crystal  symmetry  theory  result  expt.
monoclinic sodium thallium iron chloride (NaTlFeCl5)  C2/c  r²SCAN+U+rVV10 shifted to the HSE06 gap  refractive index at 589 nm (along c) 1.90; refractive index at 589 nm (perpendicular to the bc plane) 1.91; refractive index at 589 nm (along b) 1.97  -
Rb4CdSi2O7  P-1  r²SCAN shifted to the HSE06 gap  refractive index at 589 nm (at 19° from c) 1.60; refractive index at 589 nm (at 12° from a) 1.61; refractive index at 589 nm (at 46° from b) 1.66  -
monoclinic cesium indium oxide (Cs3InO3)  C2/m  r²SCAN+rVV10 shifted to the HSE06 gap  refractive index at 589 nm (at 38° from c) 1.85; refractive index at 589 nm (along b) 1.89; refractive index at 589 nm (at 51° from a) 1.91  -
Tl2MoF5  C2/c  r²SCAN+U shifted to the HSE06 gap  refractive index at 589 nm (nearly perpendicular to the ab plane) 1.88; refractive index at 589 nm (at 8° from a) 1.90; refractive index at 589 nm (along b) 1.93  -
triclinic PuSe2Br2  P-1  r²SCAN+rVV10 shifted to the HSE06 gap  refractive index at 589 nm (at 27° from a) 2.12; refractive index at 589 nm (at 28° from b) 1.91; refractive index at 589 nm (at 51° from c) 2.38  -
ferroelectric colemanite (CaB3O4(OH)3·H2O)  -  r²SCAN shifted to the HSE06 gap  refractive index at 589 nm (along b) 1.59; refractive index at 589 nm (at 29° from a) 1.59; refractive index at 589 nm (at 49° from c) 1.61  Ca2B6O11(H2O)5 (colemanite, P21/c): refractive index = 1.592 (at 589 nm)
monoclinic C14H8N2O4  Pc  r²SCAN+rVV10 shifted to the HSE06 gap  refractive index at 589 nm (at 8° from c) 1.56; refractive index at 589 nm (along b) 1.98; refractive index at 589 nm (nearly perpendicular to the bc plane) 2.11  -
Cs3AgTe2O8  P-3m1  r²SCAN shifted to the HSE06 gap  refractive index at 589 nm (across c) 1.83; refractive index at 589 nm (along c) 1.85  -
Sr3CaMn3TiO12  Pma2  r²SCAN+U shifted to the HSE06 gap  refractive index at 589 nm (along a) 2.87; refractive index at 589 nm (along b) 2.81; refractive index at 589 nm (along c) 2.76  -
BaV(BF4)F6  Pnma  r²SCAN shifted to the HSE06 gap  refractive index at 589 nm (along a) 1.55; refractive index at 589 nm (along b) 1.55; refractive index at 589 nm (along c) 1.56  -
hexagonal molybdenum nitride (MoN2)  P-6m2  r²SCAN shifted to the HSE06 gap  refractive index at 589 nm (across c) 4.46; refractive index at 589 nm (along c) 3.98  -
orthorhombic cesium bismuth uranium oxide (CsBiUO6)  Imma  r²SCAN shifted to the HSE06 gap  refractive index at 589 nm (along a) 2.33; refractive index at 589 nm (along b) 2.16; refractive index at 589 nm (along c) 2.21  -